hexagonal Y8CoIn3 in #186, neutral Y interstitial (Y_i), 24-atom simulation cell, with respect to the elemental phases by PET-OMat-S (machine-learned potential) -> E_f 3.07 eV
Pt2Ni2GeSi in P4mm, neutral Si vacancy, 24-atom cell, from the pure elements by TM (remark: doubtful: it includes the strain energy of another functional's geometry) -> E_f 3.47 eV